DFT results

Ba$_{2}$Cu$_{2}$La$_{2}$S$_{4}$SeTe (#38) by PBEsol (remark: doubtful: the cell and its end members may not have kept one structure) -> ΔE$_{mix}$ vs. Cmcm BaLaCuS$_{2}$Se and Cmcm BaLaCuS$_{2}$Te 5.369 meV per atom